Calculated properties

HSE06 gives Mo at an interstitial site in rhombohedral LAO [No. 167] (remark: a lower state may be missing; the guest may have taken a host atom's site; less sure for a partly filled d or f shell; r2SCAN misplaces the host's 4f levels; the host's gap may be too narrow; this method missed its lab check) a transition level above valence band (+5/+4) of 2.01 eV, a transition level below conduction band (+5/+4) of 3.47 eV, a transition level above valence band (+4/+2) of 2.57 eV and a transition level below conduction band (+4/+2) of 2.91 eV. r2SCAN gives a N–Au defect pair (N_Si–Au_Si) in c-silicon (in its lowest form at each charge) (remark: the spin is unsure) a transition level above valence band (+1/0) of 0.04 eV, a pressure coefficient of the transition level's height above the valence band (+1/0) of 1 meV/GPa and a pressure coefficient of the transition level's depth below the conduction band (+1/0) of -19 meV/GPa. r2SCAN gives a F–F defect pair (F_i–F_C) in 4H-silicon carbide (on the quasi-cubic site of C, net spin 1 μB at charge +1 and 0 μB at charge 0) (remark: this method missed its lab check) a transition level above valence band (+1/0) of 2.26 eV and a transition level below conduction band (+1/0) of 0.35 eV. DD-RSH-CAM gives Au at an interstitial site in orthorhombic antimony sulfide (remark: a lower state may be missing; spin-orbit coupling matters here, and is left out; less sure for a partly filled d or f shell; this method missed its lab check) a transition level above valence band (+1/-1) of 1.27 eV and a transition level below conduction band (+1/-1) of 0.54 eV. HSE06 gives substitutional F on the S site in freestanding 2H-WS2 monolayer (remark: a charge is only barely stable; such values missed their lab check) a transition level above valence band (0/-1) of 2.27 eV, a transition level below conduction band (0/-1) of 0.09 eV and a transition level relative to the vacuum level (0/-1) of -3.84 eV. HSE06 gives Co at an interstitial site in Al7BN8 [No. 8] (an ordered alloy) (remark: a lower state may be missing; less sure for a partly filled d or f shell; a charge may not be stable; the host's gap may be too narrow; this method missed its lab check) a transition level above valence band (+3/+2) of 0.26 eV and a transition level below conduction band (+3/+2) of 4.79 eV. HSE06 on r2SCAN geometries gives an extra Co atom in amorphous Ta2O5 (mean over cells' lowest sites) (remark: not checked against measurements; a learned potential made the glass; charge or spin leaves the guest in some cells; an electronic state is unsure) a transition level above valence band (+1/0) of 4.46 eV. r2SCAN predicts that Si on Al's site next to a vacancy of Al in wurtzite AlN [P63mc] (net spin 2 μB at charge +2 and 3 μB at charge +1, in a metastable form at charge +2) (remark: may be a broken-symmetry spin state; the spin is unsure; the pair isn't bound at some charges; one charge would lose its carrier to a band; this method missed its lab check) has a transition level above valence band (+2/+1) of -0.35 eV and a transition level below conduction band (+2/+1) of 5.25 eV. HSE06 gives the adsorbed Al atom on suspended monolayer SnS with the puckered, black-phosphorus-like structure (remark: the defect holds the carrier little better than the perfect sheet does; the same atoms are lower as another defect; an unsure charge correction; such values missed their lab check) a transition level above valence band (-1/-2) of 2.60 eV, a transition level below conduction band (-1/-2) of -0.37 eV and a transition level relative to the vacuum level (-1/-2) of -2.61 eV. DD-PBE0 on r2SCAN geometries predicts that an extra Ir atom in organosilicate low-k glass (SiCOH) with one methyl group bonded to each Si (mean over cells' lowest sites) (remark: not checked against measurements; the glass is a bond-switching model; this method may prefer other sites) has a transition level above valence band (+2/+1) of 2.17 eV. r2SCAN with HSE06 band edges gives interstitial Ag in wurtzite BeO [P63mc] (remark: a lower state may be missing; less sure for a partly filled d or f shell; the carriers may be the host's own; an unsure finite-size correction; the host's gap may be too narrow) a transition level above valence band (+2/+1) of 1.86 eV and a transition level below conduction band (+2/+1) of 7.70 eV. DD-r2SCAN gives a Zn–Ta defect pair (Zn_Sn–Ta_Sn) in rutile stannic oxide [No. 136] (in its lowest form at each charge) (remark: not checked against measurements) a transition level above valence band (+1/0) of 1.10 eV, a pressure coefficient of the transition level's height above the valence band (+1/0) of -5 meV/GPa and a pressure coefficient of the transition level's depth below the conduction band (+1/0) of 58 meV/GPa. HSE06 gives the Al–vacancy pair (v_C–Al_C) in cubic diamond (carbon) (net spin 0 μB at charge +1 and 1 μB at charge 0) a transition level above valence band (+1/0) of 0.67 eV and a transition level below conduction band (+1/0) of 4.62 eV. HSE06 predicts that a H–Si defect pair (H_i–Si_Zn) in wurtzite zinc(II) oxide (net spin 1 μB at charge +2 and 0 μB at charge +1) (remark: one charge is never the lowest (negative U); the pair isn't bound at some charges) has a transition level above valence band (+2/+1) of 1.11 eV and a transition level below conduction band (+2/+1) of 1.44 eV. r2SCAN gives oxygen interstitial (O_i) in a-In-Ga-Zn-O with In:Ga:Zn = 1:2:1 (at a site where it rests at charge 0 as a peroxide ion, with O bonded to In at 2.11 Å, In at 2.21 Å, and O bonded to Zn at 2.03 Å, Zn at 2.21 Å, In at 2.25 Å) (remark: a learned potential made the glass; not checked against measurements, and a related check on crystals missed; one site in one model) a transition level above valence band (0/-2) of 0.96 eV. HSE06 predicts that S on O's site next to Zr on Si's site in alpha-quartz SiO2 [P3221] (net spin 1 μB at charge +3 and 0 μB at charge +2, in a metastable form at charge +3) (remark: it has rearranged away from the named sites; an unsure charge correction) has a transition level above valence band (+3/+2) of 0.05 eV and a transition level below conduction band (+3/+2) of 7.77 eV. HSE06 predicts that a H–S defect pair (H_i–S_O) in monoclinic hafnia (on the O site with 3 Hf neighbours at a mean 2.08 Å, net spin 0 μB at charge +1 and 1 μB at charge 0) (remark: one charge is never the lowest (negative U)) has a transition level above valence band (+1/0) of 5.37 eV and a transition level below conduction band (+1/0) of 0.35 eV. G0W0 from r2SCAN + r2SCAN relaxation energies gives P on Mg's site in MgZn7Se8 [F-43m] (an ordered alloy) (remark: a charge may not be stable; the host's gap may be too narrow; not converged with the cell's size; not checked against measurements) a transition level above valence band (+2/+1) of 0.69 eV. r2SCAN predicts that C on O's site in MgO [Fm-3m] (net spin 1 μB at charge +3 and 2 μB at charge +2, in a metastable form at charge +2) (remark: it has rearranged away from the named sites; one charge is never the lowest (negative U); this method missed its lab check) has a transition level above valence band (+3/+2) of 3.18 eV and a transition level below conduction band (+3/+2) of 2.51 eV. HSE06 on r2SCAN geometries gives an extra Sc atom in organosilicate low-k glass (SiCOH) with one methyl group bonded to each Si (mean over cells' lowest sites) (remark: not checked against measurements; the glass is a bond-switching model) a transition level above valence band (+2/+1) of 2.42 eV and a transition level above valence band (+1/0) of 5.35 eV. r2SCAN+rVV10 on r2SCAN geometries gives an interstitial Mo atom in amorphous hydrogenated silicon carbonitride, a-SiCN:H, containing 21 at.% H (mean over cells' lowest sites) (remark: not checked against measurements; the glass is a bond-switching model; the guest binds to a flaw of the glass in some cells; inside a band) a transition level above valence band (+4/+3) of -0.98 eV. HSE06 gives Re on Hf's site in HfZrO4 [P21] (an ordered alloy) (remark: spin-orbit coupling matters here, and is left out; less sure for a partly filled d or f shell; an unsure finite-size correction; the host's gap may be too narrow) a transition level above valence band (-3/-5) of 5.06 eV and a transition level below conduction band (-3/-5) of 0.68 eV. r2SCAN+rVV10 + SOC gives La on Mo's site in free-standing monolayer 2H-MoSe2 (remark: its spin or shape changed in this method; such values missed their lab check) a transition level above valence band (0/-1) of 0.70 eV, a transition level below conduction band (0/-1) of 0.77 eV, a transition level relative to the vacuum level (0/-1) of -4.78 eV, a transition level above valence band (-1/-2) of 1.47 eV, a transition level below conduction band (-1/-2) of -0.01 eV and a transition level relative to the vacuum level (-1/-2) of -4.01 eV. DD-r2SCAN gives a Ga–Cd defect pair (Ga_i–Cd_Ga) in wurtzite gallium(III) nitride (in its lowest form at each charge) (remark: not checked against measurements) a transition level above valence band (+2/0) of 3.03 eV, a pressure coefficient of the transition level's height above the valence band (+2/0) of 14 meV/GPa and a pressure coefficient of the transition level's depth below the conduction band (+2/0) of 24 meV/GPa. DD-RSH-CAM predicts that W on Hf's site in HfSiO4 [I41/amd] (remark: spin-orbit coupling matters here, and is left out; less sure for a partly filled d or f shell) has a transition level above valence band (-1/-4) of 7.83 eV and a transition level below conduction band (-1/-4) of 1.06 eV. r2SCAN+rVV10 on r2SCAN geometries gives iridium interstitial in amorphous La2Hf2O7 (mean over cells' lowest sites) (remark: not checked against measurements; a learned potential made the glass) a transition level above valence band (+3/+2) of 1.26 eV, a transition level above valence band (+2/+1) of 1.55 eV and a transition level above valence band (+1/-1) of 2.35 eV. DD-r2SCAN predicts that a Si–Ca defect pair (Si_Al–Ca_Al) in sapphire (aluminum oxide) (in its lowest form at each charge) (remark: not checked against measurements) has a transition level above valence band (+1/0) of 1.65 eV, a pressure coefficient of the transition level's height above the valence band (+1/0) of -4 meV/GPa and a pressure coefficient of the transition level's depth below the conduction band (+1/0) of 54 meV/GPa. DD-r2SCAN gives a missing B atom in cubic boron nitride (net spin 2 μB at charge +1 and 3 μB at charge 0, in a metastable form at charge +1) (remark: may be a broken-symmetry spin state) a transition level above valence band (+1/0) of 0.69 eV and a transition level below conduction band (+1/0) of 5.99 eV. DD-RSH-CAM gives Sb-site Au in orthorhombic antimony triselenide (on the 4c site with 6 Se neighbours at a mean 2.95 Å) (remark: spin-orbit coupling matters here, and is left out; less sure for a partly filled d or f shell; a charge may not be stable) a transition level above valence band (+4/0) of 0.19 eV, a transition level below conduction band (+4/0) of 1.18 eV, a transition level above valence band (0/-1) of 0.50 eV, a transition level below conduction band (0/-1) of 0.87 eV, a transition level above valence band (-1/-2) of 0.63 eV and a transition level below conduction band (-1/-2) of 0.74 eV. HISS gives a S antisite on the Zn site in zinc-blende ZnS [No. 216] (net spin 1 μB at charge +1 and 0 μB at charge 0) (remark: this method missed its lab check) a transition level above valence band (+1/0) of 0.89 eV and a transition level below conduction band (+1/0) of 3.03 eV. HSE06 gives Ga-site Co in monoclinic gallium(III) oxide (on the Ga site with 6 O neighbours at a mean 2.00 Å, net spin 1 μB at charge +1 and 0 μB at charge 0) (remark: the spin is unsure) a transition level above valence band (+1/0) of 0.95 eV and a transition level below conduction band (+1/0) of 3.26 eV. r2SCAN with HSE06 band edges predicts that Cr at an interstitial site in Aurivillius-phase SBT [No. 36] (remark: a lower state may be missing; less sure for a partly filled d or f shell; an unsure finite-size correction; the host's gap is unsure) has a transition level above valence band (+6/+5) of 1.12 eV and a transition level below conduction band (+6/+5) of 2.65 eV.